Formula & Space group & System & Theory & Remark & Result & experiment \\
\hline
BaYCuTe2Se & Cmcm & Te vacancy & hybrid DFT (HSE06) & further charges may be stable & trap level E$_{t}$ − E$_{v}$ (+2/+1) 0.83 eV; trap depth E$_{c}$ − E$_{t}$ (+2/+1) 0.44 eV; trap level E$_{t}$ − E$_{v}$ (+1/0) 0.94 eV; trap depth E$_{c}$ − E$_{t}$ (+1/0) 0.33 eV & - \\
Pd$_{5}$Pt & Cmmm & - & r²SCAN + SOC & - & orbital moment of Pt for a-axis magnetisation 0.222 Bohr magnetons; Pt orbital moment for magnetization along the b axis 0.185 Bohr magnetons & - \\
zinc(II) selenide & - & Ti-for-Zn substitution & DD-RSH-CAM & this method failed its lab check on such levels & trap level E$_{t}$ − E$_{v}$ (+2/+1) 0.34 eV; trap level E$_{t}$ − E$_{v}$ (+1/0) 1.61 eV; trap depth E$_{c}$ − E$_{t}$ (+1/0) 1.45 eV & ZnSe (F-43m): defect level above the valence band 1.75 eV (for Ti, donor (0/+), substitutional on cation site) \\
Y$_{6}$PtSn$_{2}$ & P$\bar{6}$2m & - & DFT (r2SCAN) & - & electric field gradient V$_{zz}$ at Pt 30.5 ×10²¹ V/m²; Pt-site field-gradient asymmetry parameter 0.00 & - \\
LaGaSe$_{2}$ & Pm & - & r²SCAN+rVV10 & - & one-dimensional r.m.s. amplitude of vibration of lanthanum atoms at 0 K 0.035 Å; one-dimensional r.m.s. amplitude of vibration of gallium atoms at 0 K 0.048 Å; one-dimensional r.m.s. amplitude of vibration of selenium atoms at 0 K 0.042 Å & - \\
Sc3IrGa3Sn2 & P-62m & - & DFT (r2SCAN) & - & magnitude of C$_{Q}$(Ir) 53.6 MHz; position of the highest-frequency peak in the iridium NQR spectrum 26.8 MHz & - \\
K$_{2}$AgCoF$_{6}$ & C2/m & - & r²SCAN+U & - & NN Co–F separation 1.91 Å; NN Ag–F separation 2.34 Å; NN K–F separation 2.71 Å & - \\
CuHg2GaTe4 & I-42m & - & GW (G₀W₀@HSE06) & - & calculated smallest direct band-gap energy E$_{g}$,dir 0.75 eV & - \\
BaAu2As4 & Fddd & 197Au Mössbauer spectrum & r²SCAN+rVV10 & - & quadrupole splitting ΔE$_{Q}$ of Au -6.70 mm/s; electric field gradient V$_{zz}$ at Au -63.2 ×10²¹ V/m²; Au-site field-gradient asymmetry parameter 0.04 & - \\
ordered Mg$_{0.25}$Zn$_{0.75}$S & P$\bar{4}$3m & interstitial S & r²SCAN with HSE06 band edges & - & trap level E$_{t}$ − E$_{v}$ (0/-2) 3.03 eV; trap depth E$_{c}$ − E$_{t}$ (0/-2) 0.54 eV & - \\
Rb$_{3}$TlTe$_{4}$ & Immm & - & r²SCAN+rVV10 shifted to the HSE06 gap & - & direct-transition absorption onset at α = 10 × 10⁴ cm⁻¹ 2.07 eV; coefficient of direct absorption for 589 nm light 15 per μm & - \\
Ta$_{6}$Mo$_{5}$Au & Immm & Au-197 Moessbauer spectrometry & DFT (r2SCAN) & - & quadrupole splitting ΔE$_{Q}$ of Au 0.39 mm/s; electric field gradient V$_{zz}$ at Au 3.66 ×10²¹ V/m²; Au-site field-gradient asymmetry parameter 0.10 & - \\